Ge, Sn<sub>Ge</sub>–S<sub>Ge</sub> complex, net spin 1 μB at charge +1 and 0 μB at charge 0 by DD-r2SCAN (remark: it has rearranged away from the named sites; one vibration describes it poorly; from an extrapolated curve; such values missed their lab check) -> S (q = +1, from the q = 0 geometry) 42
amorphous Ga-Zn mixed oxide with a molar Ga-to-Zn ratio of 1:2, Ga atom (bonded to 4 O; 3.34 Å from the defect) at an O vacancy (charge +2; the missing O was bonded to 1 Ga and 2 Zn; nearest metals Zn at 2.1 Å, Zn at 2.1 Å, Ga at 2.5 Å, Zn at 2.9 Å and Zn at 3.3 Å) by HSE06 on r2SCAN geometries (remark: such values missed their lab check; a learned potential made the glass; includes a lasting rearrangement of the glass) -> nuclear quadrupole coupling constant C_Q of ⁷¹Ga 8.5 MHz
metathesis reaction TiHCl<sub>3</sub> + AlH<sub>3</sub> → TiH<sub>2</sub>Cl<sub>2</sub> + AlH<sub>2</sub>Cl in the gas phase by ωB97X-D3(BJ) -> d(Ti–H) of the new bond in the first product 1.67 Å, Mayer bond order of the new Ti-H bond in the first product 0.97, Hirshfeld charge of Ti in the first product 0.48 e, length of the newly formed Al–Cl bond in the second product 2.10 Å, Al-Cl Mayer BO (bond formed, product 2) 1.18, charge on the aluminum centre in the second product by Hirshfeld partitioning 0.52 e
isolated Tc⁰–Re⁰ atom pair, lowest electronic state found, relative to the separate atoms by scalar-relativistic ωB97M-V (remark: not checked against measurements; lacks spin-orbit coupling, which matters here) -> interaction energy at a separation of 1.1 Å 132.8 eV, interaction energy at a separation of 1.2 Å 78.51 eV, interaction energy at a separation of 1.3 Å 45.14 eV, interaction energy at a separation of 1.4 Å 24.86 eV, interaction energy at a separation of 1.5 Å 12.77 eV, interaction energy at a separation of 1.6 Å 5.692 eV
R3m InGaZnO<sub>4</sub> with 11.1% of the Zn atoms replaced by As (1.4×10²¹ cm⁻³), crystal with Ga and Zn in separate layers, periodic array of neutral dopants, at the undoped r2SCAN lattice, site symmetry 1, no spin-orbit coupling by r2SCAN (remark: the same calculation in HSE06 missed its lab check; another form is close in energy, and other methods may prefer it) -> absorption-edge blueshift of the pristine host in the rigid-band approximation (RBA) at equivalent electron doping 1.350 eV, rigid-band electron optical effective mass of the undoped host at equal carrier density 0.467 m_0, unscreened ħω_p (undoped host, rigid bands, same electron concentration) 2.01 eV
monoclinic ZrO<sub>2</sub> (space group P2<sub>1</sub>/c, no. 14), Ag<sub>Zr</sub> center, charge -3, atom: Zr with 7 O at 1.93 to 2.33 Å, 3.9 Å from the defect by HSE06 ΔSCF on r2SCAN geometries (remark: such values missed their lab check, which had only other elements) -> Zr 3d core-electron binding energy shift (ΔCEBE) relative to the pristine lattice -0.87 eV
InGaZnO4 (space group P2/m), Ga on Zn's site next to Li on Zn's site, Ga and Zn ordered in rows, charge +1, spin 1/2, about C1 symmetry, nucleus: O with 2 Ga at 1.85 to 2.12 Å and 2 Zn at 2.05 to 2.06 Å, 2.62 Å from the atom with the most spin by HSE06 -> ¹⁷O principal hyperfine coupling constant (smallest in magnitude) 3.72 MHz, oxygen-17 hyperfine interaction tensor eigenvalue with the middle absolute value 3.93 MHz, ¹⁷O A-tensor eigenvalue of largest magnitude -31.6 MHz, core-polarisation term of the isotropic ¹⁷O HFCC 9.83 MHz
O vacancy with 2 N in place of 2 O beside it near the interface of SiO2 on the polar faces of GaN, 0.7 Å into the amorphous SiO2 from interface 1, the Ga face, (0001), of GaN against SiO2 by r2SCAN (remark: one site in one model; shallow levels aren't counted; involves a charge at which two N have bonded as N2 or its anion; the defect moves or rebonds away from this site; includes a wider rearrangement of the stack; its depth differs with its charge) -> stable defect charge at E<sub>F</sub> − E<sub>V</sub> = 0, with E<sub>V</sub> that of GaN 3 e, charge state with the lowest formation energy for E<sub>F</sub> at the CBM of GaN 0.00 e
the reaction (CH3)3CNH2* → CH3C(CH2)(CH3)NH2* + H* on Ir(111) precovered with 1.9 hfac per nm², 1.61 nm² cell, hfac: hexafluoroacetylacetonate by harmonic transition-state theory on rev-vdW-DF2 (remark: this method missed its lab check on clean surfaces' barriers; any barrier to entering the layer is left out; may be too fast, as any rise to the separated fragments isn't counted) -> log10 of the reactive uptake coefficient at 300 °C, excluding site blocking by the layer 0.0
gas-phase conversion of GeH<sub>4</sub> to GeH<sub>3</sub>NHC(CH<sub>3</sub>)<sub>3</sub> via protonolysis by (CH<sub>3</sub>)<sub>3</sub>CNH<sub>2</sub> with release of H<sub>2</sub> by transition-state theory with Eckart tunneling on PBE0-D3(BJ)//ωB97X-D3(BJ) (remark: the same calculation in ωB97M-V missed its lab check on rates) -> log10 k<sub>HPL</sub> at 100 °C (k in cm³/molecule/s) -38.6, log10 k<sub>HPL</sub> at 200 °C (k in cm³/molecule/s) -33.4, log10 k<sub>HPL</sub> at 300 °C (k in cm³/molecule/s) -29.9, log10 k<sub>HPL</sub> at 400 °C (k in cm³/molecule/s) -27.4
a-InGaZnO (In:Ga:Zn = 4:1:1), O atom (bonded to 2 In and 1 Ga; 3.69 Å from the defect) at interstitial H (charge -1; as a hydroxyl; nearest metals Zn at 2.5 Å, In at 2.5 Å, In at 2.7 Å, In at 2.8 Å and In at 3.0 Å) by HSE06 on r2SCAN geometries (remark: such values missed their lab check; a learned potential made the glass; metals trap two of the electrons, and in HSE06 such forms are almost never as stable as charge +1; includes a lasting rearrangement of the glass) -> electric quadrupole coupling constant C_Q of the O-17 nucleus 3.28 MHz
the gas-phase dissociative ionization e⁻ + Hf(OMe)4(NMe3) → Hf(OMe)4 + NMe3⁺ + 2 e⁻ by PBE0-D3(BJ)//ωB97X-D3(BJ) (remark: not checked against measurements) -> thermodynamic energy threshold E<sub>thr</sub> at 0 K 8.26 eV